Computed values

near-interface N_O in an a-Al2O3/a-In3GaZn2O8 stack, 2.4 Å into the a-In3GaZn2O8 from interface 1 | TASK (remark: one site in one model; a metastable level in HSE06; the glass itself may hold the carrier; includes a wider rearrangement of the stack; its depth differs with its charge; the same calculation in HSE06 missed its lab check) | (+5/+4) charge transition level above the a-In3GaZn2O8 VBM 1.07 eV
near-interface Si_Hf in an a-HfO2/a-In3GaZn2O8 stack, layer: amorphous HfO2, distance from interface 1: 2.5 Å, bonded atoms: 8 O | hybrid DFT (HSE06) (remark: one site in one model; the glass itself may hold the carrier; involves a charge at which the stack's own anions bond to each other; not converged with the cell's size; this method missed its lab check) | (+4/+2) charge transition level above the a-In3GaZn2O8 VBM 0.27 eV | trap depth below the conduction band of amorphous In3GaZn2O8, +4/+2 transition 1.99 eV | (+4/+2) charge transition level above the a-HfO2 VBM 0.71 eV | trap depth below the conduction band of amorphous HfO2, +4/+2 transition 4.84 eV